Simulation summary

bare (010) surface of NiSi (space group Pnma, b < a and b < c), C atom (bonded to 3 H and C; 3.6 Å above the adsorbate-free surface's top heavy atom) of intact adsorbed AlEt3, coverage 0.89 per nm² / RPBE ΔSCF on r2SCAN+rVV10 geometries (remark: its lab check passed, but had no case like this; the thin slab distorts; the surface is metastable, as it has a lower form; at best metastable, as a reacted form is lower) / C 1s binding energy (referenced to the Fermi level, calibrated to one measured line) 284.24 eV
non-crystalline SiO<sub>2</sub> carrying 4.1 OH per nm² of surface, C atom (in a molecule with no bond to the surface; bonded to H and 2 C; one of 5 alike) of intact adsorbed PhSH, coverage 0.69 per nm² / PBEsol ΔSCF on r2SCAN+rVV10 geometries (remark: its lab check passed, but had no case like this; one small patch, and a learned potential made the glass; the surface is metastable, as it has a lower form) / C 1s binding energy (referenced to the vacuum level of the adsorbate-free surface, calibrated to one measured line) 289.64 eV
Ir(111) (clean surface), C atom (in C10H8Ru; bonded to H, 2 C and Ru; C-C 1.42 to 1.43 Å, C-Ru 2.18 Å; one of 4 alike) of reacted RuCp2 (split into C10H8Ru (on Ir) and 2 × H (on Ir)), coverage 0.98 per nm² / PBEsol ΔSCF on r2SCAN+rVV10 geometries (remark: its lab check passed, but had no case like this; other products may be lower; a charge-transfer final state, so the main line may lie higher) / C 1s binding energy (referenced to the Fermi level, calibrated to one measured line) 285.19 eV
Mo(110) (clean surface), C atom (in C6H18N3Ti; bonded to 3 H and N; C-N 1.46 Å; one of 5 alike) of the adsorbed product of the step Ti(NMe2)4 → Ti(NMe2)3* + NMe2*, coverage 0.89 per nm² / RPBE ΔSCF on r2SCAN+rVV10 geometries (remark: its lab check passed, but had no case like this; the product may have lower forms) / C 1s binding energy (referenced to the Fermi level, calibrated to one measured line) 285.61 eV
W(110) (clean surface), C atom (in C6H18HfN3; bonded to 3 H and N; one of 6 alike) of the adsorbed product of the step Hf(NMe2)4 → Hf(NMe2)3* + NMe2*, coverage 0.88 per nm² / r2SCAN ΔSCF on r2SCAN+rVV10 geometries (remark: its lab check passed, but had no case like this; the product may have lower forms) / C 1s binding energy (referenced to the Fermi level, calibrated to one measured line) 285.52 eV
bare, unpassivated (-111) surface of the monoclinic polymorph of ZrO<sub>2</sub>, C atom (bonded to 3 H and N; C-N 1.45 Å; one of 7 alike) of intact adsorbed Hf(NMe2)4, coverage 0.75 per nm² / HSE06 ΔSCF on r2SCAN+rVV10 geometries (remark: its lab check passed, but had no case like this) / C 1s binding energy (referenced to the vacuum level of the adsorbate-free surface, calibrated to one measured line) 290.35 eV
β-Si<sub>3</sub>N<sub>4</sub>(0001) surface with 6.0 OH and 6.0 NH groups per nm², C atom (in C3H9Si; bonded to 3 H and Si; one of 3 alike) of the adsorbed product of the step O-H* + SiMe3(NMe2) → O-SiMe3* + HNMe2, coverage 0.67 per nm² / PBEsol ΔSCF on r2SCAN+rVV10 geometries (remark: its lab check passed, but had no case like this; the surface is metastable, as it has a lower form; the product may have lower forms) / C 1s binding energy (referenced to the vacuum level of the adsorbate-free surface, calibrated to one measured line) 289.67 eV
non-crystalline HfO<sub>2</sub> carrying 6.7 OH per nm² of surface, C atom (bonded to 3 H and N; one of 8 alike) of intact adsorbed Zr(NMe2)4, coverage 0.84 per nm² / PBEsol ΔSCF on r2SCAN+rVV10 geometries (remark: its lab check passed, but had no case like this; one small patch, and a learned potential made the glass; at best metastable, as a reacted form is lower; a bond of the surface opens) / C 1s binding energy (referenced to the vacuum level of the adsorbate-free surface, calibrated to one measured line) 290.29 eV
amorphous Al2O3 with 7.2 OH per nm², C atom (in CH2O; bonded to 2 H and O, and to O of the surface) of reacted HCHO (turned into CH3O2 (with OH from the slab, on Al)), coverage 0.90 per nm² / HSE06 ΔSCF on r2SCAN+rVV10 geometries (remark: one small patch, and a learned potential made the glass; the surface is metastable, as it has a lower form; other products may be lower) / C 1s binding energy (referenced to the vacuum level of the adsorbate-free surface, calibrated to one measured line) 292.75 eV
bare RuAl(110), C atom (in CH3; bonded to 3 H, and to 2 Ru of the surface) of reacted SiHMe3 (split into C2H6Si (on Ru), H (on Ru) and CH3 (on Ru)), coverage 1.00 per nm² / RPBE ΔSCF on r2SCAN+rVV10 geometries (remark: its lab check passed, but had no case like this; other products may be lower) / C 1s binding energy (referenced to the Fermi level, calibrated to one measured line) 283.82 eV
gaseous vinyltrimethylsilane (SiMe3(vinyl)), C atom (bonded to 3 H and Si; one of 3 alike), isolated molecule / r2SCAN ΔSCF on r2SCAN+rVV10 geometries / E<sub>B</sub>(C 1s) (E<sub>vac</sub> = 0, calibrated to one experimental line) 289.73 eV / E<sub>B</sub>(C 1s) − E<sub>B</sub>(C 1s of C bonded to 4 H in gas-phase CH<sub>4</sub>) -1.11 eV / initial-state contribution to the C 1s core-level shift relative to C bonded to 4 H in gas-phase CH<sub>4</sub> -0.18 eV / final-state component ΔE<sub>final</sub> of the C 1s shift from C bonded to 4 H in CH<sub>4</sub> gas -0.93 eV
bare Si(100), with buckled dimers (p(2×2)), C atom (in C3H10NSi; bonded to 3 H and Si; one of 3 alike) of reacted SiMe3(NHSiMe3) (split into C3H9Si (on Si) and C3H10NSi (on Si)), coverage 0.85 per nm² / r2SCAN ΔSCF on r2SCAN+rVV10 geometries (remark: its lab check passed, but had no case like this; other products may be lower) / C 1s binding energy (referenced to the vacuum level of the adsorbate-free surface, calibrated to one measured line) 288.90 eV